Simulation summary

At the r²SCAN+rVV10 level, a Pm-3m Pd3Sn (111)/Pm-3m ScPd3 (111) stack shows an ideal work of separation of 3.50 J/m2, a shortest nearest-neighbor distance across the interface of 2.78 angstrom and an interfacial contact potential of 0.24 eV.
At the r²SCAN+rVV10 level, a P-3m1 SiTe2 (0001)/P6/mmm LaCu2 (0001) stack shows an ideal work of separation of 1.93 J/m2, a shortest nearest-neighbor distance across the interface of 3.06 angstrom and an interfacial contact potential of 2.27 eV.
According to r²SCAN+rVV10, a Fm-3m TiN (100)/P21/m ZrSe3 (001) stack (remark: this method failed a lab check: work of separation) has an ideal work of separation of 1.00 J/m2.
According to r²SCAN+rVV10, a P42/nmc HfO2 (001)/P-6m2 WC (10-10) stack (remark: this method missed its lab check) has an out-of-plane static dielectric constant of the film of 16.4.
At the r²SCAN+rVV10 level, an I-42d CaGeN2 (110)/I4/mmm CaO2 (001) stack shows an ideal work of separation of 0.62 J/m2, a shortest nearest-neighbor distance across the interface of 2.40 angstrom and a potential step due to the interface dipole of 0.22 eV.
At the r²SCAN+rVV10 level, the Cu (001)–LiCl (001) (rock salt type) interface (remark: this method failed a lab check: a work of adhesion's change between two substrates) shows an ideal work of separation of 0.42 J/m2, a metal–substrate work of adhesion W_a (not exceeding 2σ_metal) of 0.42 J/m2 and a contact angle of 142 °.
At the DFT (r2SCAN) level, ZrO2 covered by crystalline AgW, with 7 O/nm² at the interface (remark: a learned potential made the glass; this method failed its lab check) shows an effective work function (EWF) of 4.608 eV.
At the a dielectric-dependent hybrid + spin-orbit coupling level, β-In0.5Al1.5O3/β-Ga1.25Al0.75O3 on a (−201) β-In0.5Al1.5O3 substrate (remark: this method failed a lab check: barrier for holes) shows a valence band offset E_v(first layer) − E_v(second layer) of 0.008 eV.
At the r²SCAN+rVV10 level, a Fm-3m Co2FeAl (100)/F-43m ZnTe (100) stack shows a shortest nearest-neighbor distance across the interface of 2.38 angstrom and a potential step due to the interface dipole of -1.47 eV.
According to r²SCAN+rVV10 with HSE06 band edges, Fm-3m LaSe (100) on an I4/mmm Ba2HfS4 (001) substrate (remark: this method failed a lab check: a barrier's change between two metals on one substrate) has a Schottky barrier to the conduction band of -0.67 eV and a Schottky barrier to the valence band of 2.30 eV.
At the r²SCAN with HSE06 band edges level, a RhBi/ZnO (0001) stack (remark: this method failed its lab check) shows a Schottky barrier to the conduction band of -0.59 eV and a Schottky barrier to the valence band of 3.09 eV.
According to r²SCAN+rVV10, an I4/mmm TiGa3 (112)/P21/m HfS3 (001) stack (remark: this method failed a lab check: work of separation) has an ideal work of separation of 0.84 J/m2.
According to r²SCAN+rVV10, a Pm-3m TmTl (110)/Pm-3m RbCaF3 (110) stack has a shortest nearest-neighbor distance across the interface of 2.12 angstrom and a potential step due to the interface dipole of 1.87 eV.
According to r²SCAN with HSE06 band edges, Bi on SiGe(001) has a Schottky barrier to the conduction band of 0.57 eV and a Schottky barrier to the valence band of 0.46 eV.
At the r²SCAN+rVV10 level, the Pt (111)–TiO2 (001) (brookite structure) interface (remark: this method failed a lab check: a work of adhesion's change between two substrates) shows an ideal work of separation of 1.17 J/m2, a metal–substrate work of adhesion W_a (not exceeding 2σ_metal) of 1.17 J/m2 and a contact angle of 116 °.
According to r²SCAN with HSE06 band edges, a TiPdGe/GaN (10-10) stack (remark: this method failed its lab check) has a Schottky barrier to the conduction band of 0.83 eV and a Schottky barrier to the valence band of 2.32 eV.
According to r²SCAN+rVV10, Fd-3m La2Hf2O7(110) on Fm-3m Al(110) (remark: an idealized interface; this method failed its lab check) has a static (relaxed-ion) inverse interfacial capacitance of 2.5 m²/F and an excess equivalent oxide thickness Δt_eq with ions relaxed in the field of 0.9 angstrom.
According to r²SCAN+rVV10, the Pd (001)–SrF2 (110) (fluorite type) interface (remark: this method failed a lab check: a work of adhesion's change between two substrates) has an ideal work of separation of 0.65 J/m2, a metal–substrate work of adhesion W_a (not exceeding 2σ_metal) of 0.65 J/m2 and a contact angle of 134 °.
At the r²SCAN+rVV10 with HSE06 band edges level, Fm-3m NiSi2 (111) on a P2/c LuTaO4 (010) substrate (remark: this method failed a lab check: a barrier's change between two metals on one substrate) shows a Schottky barrier to the conduction band of 0.52 eV and a Schottky barrier to the valence band of 5.19 eV.
According to DFT (r2SCAN), largely disordered LuNi on amorphous ZrO2 with 7 O/nm² between them (remark: a learned potential made the glass; this method failed its lab check) has an effective work function (EWF) of 3.490 eV.
At the r²SCAN+rVV10 with dielectric-dependent hybrid r²SCAN band edges level, F-43m AlP(110) on I-42d CuGaSe2(110), fit 2 (remark: this method missed its lab check) shows a valence band offset E_v(film) − E_v(substrate) of -0.88 eV and a conduction band offset E_c(film) − E_c(substrate) of 0.35 eV.
According to r²SCAN+rVV10, a Cmcm FeAl6 (001)/R-3m GeSb2Te4 (0001) stack (remark: this method failed a lab check: work of separation) has an ideal work of separation of 1.07 J/m2.
At the r²SCAN+rVV10 level, the Ir (111)–Ta3N5 (011) (pseudobrookite type) interface shows an interlayer distance at the interface of 1.56 angstrom.
At the r²SCAN+rVV10 level, P63/mmc Hf3Al3C5(0001) on P41212 TeO2(101) shows a shortest nearest-neighbor distance across the interface of 1.76 angstrom and a potential step due to the interface dipole of -0.40 eV.
According to r²SCAN+rVV10, Fd-3m LiZn(111) on Fm-3m Rb2SnCl6(111) has a shortest nearest-neighbor distance across the interface of 2.52 angstrom and a potential step due to the interface dipole of -0.60 eV.
At the r²SCAN with HSE06 band edges level, a Ni2Si/Si (001) stack, with segregated Ag (remark: this method failed its lab check) shows a Schottky barrier to the conduction band of 0.53 eV and a Schottky barrier to the valence band of 0.59 eV.
At the DFT (r2SCAN) level, HfO2 covered by crystalline NbOs, with 2 O/nm² at the interface (remark: a learned potential made the glass; this method failed its lab check) shows an effective work function (EWF) of 4.137 eV.
According to r²SCAN+rVV10, a R-3m HgIn (01-12)/R-3c Ba3W2O9 (01-12) stack has a shortest nearest-neighbor distance across the interface of 2.45 angstrom and a potential step due to the interface dipole of 0.73 eV.
According to r²SCAN+rVV10, a P63/mmc La (0001)/P63/mmc BaAgP (10-10) stack (remark: this method failed a lab check: work of separation) has an ideal work of separation of 1.35 J/m2.
At the r²SCAN+rVV10 with HSE06 band edges level, P63/mmc InGaO3 (11-20) deposited on Fm-3m PbS (100) shows a valence band offset E_v(film) − E_v(substrate) of -2.43 eV.
At the DFT (r2SCAN) level, a PtAl2/AlGaN2 (000-1) stack shows an interfacial energy of 1.06 J/m2.
At the DFT (r2SCAN) level, a MoSi2/Si (111) stack, with segregated Al shows an interfacial energy of 1.57 J/m2.